{"formula": "BaBiPo2Te", "sg": "No. 129", "xc": "r2SCAN, from the optical spectrum", "plasma frequency of the conduction electrons [eV]": 5.94}
{"formula": "SrCa2In2Ge", "sg": "Cmcm", "xc": "r2SCAN, from the optical spectrum", "plasma frequency of the conduction electrons [eV]": 2.75}
{"formula": "MgPd4Al3", "sg": "No. 229", "xc": "r2SCAN, from the optical spectrum", "plasma frequency of the conduction electrons [eV]": 7.69}
{"formula": "HfMoSi", "sg": "F-43m", "case": "wavelength: 633, thickness: 10", "xc": "PBE, from the optical spectrum", "plasma frequency of the conduction electrons [eV]": 4.72}
{"formula": "KSrHg2", "sg": "No. 225", "xc": "r2SCAN, from the optical spectrum", "plasma frequency of the conduction electrons [eV]": 5.39}
{"formula": "Ta4ReP5", "sg": "No. 87", "xc": "r2SCAN, from the optical spectrum", "plasma frequency of the conduction electrons [eV]": 3.60}
{"formula": "Y4PtTe3", "sg": "No. 221", "case": "wavelength: 633, thickness: 10", "xc": "PBEsol, from the optical spectrum", "plasma frequency of the conduction electrons [eV]": 3.63}
{"formula": "SrPd2In2", "sg": "I4/mmm", "xc": "r2SCAN, from the optical spectrum", "plasma frequency of the conduction electrons [eV]": 5.11}
{"formula": "ZrSiO", "sg": "No. 129", "xc": "r2SCAN, from the optical spectrum", "plasma frequency of the conduction electrons [eV]": 4.37}
{"formula": "CaAuCd", "sg": "Pnma", "xc": "r2SCAN, from the optical spectrum", "plasma frequency of the conduction electrons [eV]": 4.50}
{"formula": "MgCu4In", "sg": "No. 216", "xc": "r2SCAN, from the optical spectrum", "plasma frequency of the conduction electrons [eV]": 6.89}
{"formula": "LuS3", "sg": "No. 63", "xc": "r2SCAN+rVV10, from the optical spectrum", "plasma frequency of the conduction electrons [eV]": 6.95}
{"formula": "Na2Ag2Sn", "sg": "R-3m", "case": "wavelength: 633, thickness: 10", "xc": "PBEsol, from the optical spectrum", "plasma frequency of the conduction electrons [eV]": 5.23}
{"formula": "SrZn2Ge2", "sg": "No. 139", "xc": "r2SCAN, from the optical spectrum", "plasma frequency of the conduction electrons [eV]": 3.68}
{"formula": "CaNiSi", "sg": "No. 62", "xc": "r2SCAN+rVV10, from the optical spectrum", "plasma frequency of the conduction electrons [eV]": 3.66}
{"formula": "CaNiSi2", "sg": "No. 63", "xc": "r2SCAN, from the optical spectrum", "plasma frequency of the conduction electrons [eV]": 5.04}